We ran r2SCAN on HSE06 geometries on a Hf–vacancy defect pair (Hf_Si–v_N) in beta-Si3N4 (charge 0, spin 1/2, on the N site with 3 Si at a mean 1.73 Å, about Cs symmetry, nucleus: N with 3 Si at 1.72 to 1.75 Å, 3.52 Å from the atom with the most spin, mean of 2 alike) and found that its ¹⁴N nuclear quadrupole coupling constant is -2.16 MHz and its Voronoi spin population of the atom is 0.043 electrons. We ran r2SCAN on HSE06 geometries on Os on Al's site in wurtzite AlN (P63mc) (charge 0, spin 1/2, about Cs symmetry, nucleus: N with 3 Al at 1.86 to 1.88 Å and 1 Os at 2.00 Å, 2.0 Å from the atom with the most spin) and found that its ¹⁴N nuclear quadrupole coupling constant is -1.20 MHz and its Voronoi spin population of the atom is 0.044 electrons. We ran r2SCAN on HSE06 geometries on Ca on Ga's site next to F on N's site in wurtzite GaN (P63mc) (charge 0, spin 1/2, about C1 symmetry, nucleus: N with 4 Ga at 1.93 to 1.95 Å, 4.84 Å from the atom with the most spin) (remark: this charge is never the stable one) and found that its ¹⁴N nuclear quadrupole coupling constant is -0.17 MHz and its Voronoi spin population of the atom is 0.012 electrons. We ran PBEsol on HSE06 geometries on a N–H defect pair (N_B–H_i) in h-BN (at the measured lattice, charge -2, spin 1/2, about C1 symmetry, nucleus: N with 3 B at 1.43 to 1.47 Å, 3.06 Å from the atom with the most spin) (remark: the sign means little, as η is near 1) and found that its ¹⁴N nuclear quadrupole coupling constant is 0.11 MHz.